{"compound": "Cd–P center in GaN", "method": "HSE06 level and multiphonon plus radiative capture, with detailed balance", "DLTS T_max [K]": 954}
{"compound": "Si: silicon with 2 C, 1 Ge and 1 H added, and 1 Si removed, in charge state −1, structure 280b13", "method": "PBEsol", "energy referenced to the starting point [eV]": -0.51}
{"compound": "La3W2N6", "space_group": "I4/mmm", "method": "r²SCAN", "crystallographic density D_x [g/cc]": 8.99, "formation energy with respect to competing phases [meV per atom]": 40, "cohesive energy E_c [eV atom⁻¹]": 6.44, "density of states at the Fermi level [per eV per atom]": 0.36}
{"compound": "Sm2Bi4O9", "space_group": "P2", "system": "element: O, temperature: 1200, vacancies: 2", "method": "PET-OMat corrected by r2SCAN, by classical dynamics", "log10 of the O tracer diffusion coefficient (or its upper bound) at 1200 K with 2% O vacancies, from MD with a DFT-corrected potential [cm²/s]": -5.51, "log σ_ion (or upper bound) for O at T = 1200 K and 2% O-site vacancy concentration [log₁₀ of S/cm]": -0.03, "E_a for O diffusion (2% O-site vacancies, DFT-corrected MLIP-MD) [eV]": 0.58}
{"compound": "Nb5Se6S4", "space_group": "P-6m2", "method": "PBE", "formation energy [eV atom⁻¹]": -0.9}
{"compound": "YSnI", "space_group": "P4/nmm", "method": "r2SCAN+rVV10", "crystallographic density D_x [g/cc]": 6.34, "cohesive energy E_c [eV atom⁻¹]": 4.16, "density of states at the Fermi level [per eV per atom]": 0.189}
{"compound": "CH3-terminated Si(111) at a strain of +0.5%", "method": "HSE06", "depth of the valence band maximum below the vacuum level [eV]": 4.10, "electron affinity (EA) [eV]": 3.01}
{"compound": "KBaPt4", "space_group": "F-43m", "system": "(111) facet", "method": "PBE", "γ_surf [J m⁻²]": 0.8}